Task: estimate the PET-OMat-S (machine-learned potential) result for Fe3CoPdCu in P3m1.
Answer: E_form 0.06 eV/atom

Q: What does r2SCAN meta-GGA give for Sc3Co2Zn in P4/mmm?
A: The E_form is -0.38 eV/atom.

Q: What does PBEsol+D3 give for H5AsCl2 in Imm2?
A: The E_form is -0.40 eV/atom.

Task: estimate the vdW-DF-cx result for BaMgAg2Al in I-4m2 (remark: doubtful: it includes the strain energy of another functional's geometry).
Answer: E_form -0.25 eV/atom

Task: estimate the DFT (PBEsol) result for ScAgGe2 in P4/nmm.
Answer: E_form -0.43 eV/atom

Q: What does r2SCAN+rVV10 give for Mo3WSe12 in Cm?
A: The E_form is -0.15 eV/atom.

Q: What does HSE06 hybrid DFT give for BeZnHgSe3 in Cm?
A: The E_form is -0.67 eV/atom.

Q: What does r2SCAN meta-GGA give for BaCaCu8P4 in C2/m?
A: The E_form is -0.44 eV/atom.

Task: estimate the DFT (PBEsol) result for BaAg2InSe4 in I-42m.
Answer: E_form -0.72 eV/atom

Task: estimate the HSE06+D3(BJ) result for C6Cl2Sb2S4 in P21/c (remark: doubtful: it includes the strain energy of another functional's geometry).
Answer: E_form 0.17 eV/atom

Q: What does OFR2 give for Ir2GeB2 in I4/mmm?
A: The E_form is -0.13 eV/atom.

Task: estimate the r2SCAN meta-GGA result for Cd2Zn5S7 in R3m.
Answer: E_form -0.90 eV/atom

Task: estimate the DFT (PBEsol) result for LaGaWO6 in P312.
Answer: E_form -2.57 eV/atom

Task: estimate the r2SCAN+rVV10 result for SbAlO3 in Cm (remark: doubtful: it includes the strain energy of another functional's geometry).
Answer: E_form -2.37 eV/atom

Q: What does MACE-MPA-0 (machine-learned potential) give for BaCaZr2O6 in Amm2?
A: The E_form is -3.33 eV/atom.

Task: estimate the r2SCAN meta-GGA result for stishovite (SiO2) in P42/mnm.
Answer: E_form -2.88 eV/atom
Experiment gives it a formation enthalpy of -3.0207 eV/atom (stishovite, 298 K).

Q: What does DFT (PBEsol) give for SnPbSeTe in I-4m2?
A: The E_form is -0.38 eV/atom.

Q: What does DFT-LDA give for Pb3HgS4 in P4/mmm?
A: The E_form is -0.48 eV/atom.

Q: What does rev-vdW-DF2 give for GeS in Imm2?
A: The E_form is -0.34 eV/atom.
Experimentally, GeS (Pnma) has a formation enthalpy of -69 kJ/mol (298 K).

Q: What does DFT (PBEsol) give for Ti2Pd3Au4 in C2/m?
A: The E_form is -0.50 eV/atom.

Task: estimate the WC result for Hf3Pt in Pm-3n.
Answer: E_form -0.54 eV/atom

Task: estimate the DFT (PBEsol) result for Ni3In2 in P-3m1.
Answer: E_form -0.04 eV/atom

Task: estimate the rev-vdW-DF2 result for LaSnTe3 in P-31m.
Answer: E_form -0.76 eV/atom

Q: What does DFT (PBEsol) give for Au4Zn4Ge in I4/mmm?
A: The E_form is -0.08 eV/atom.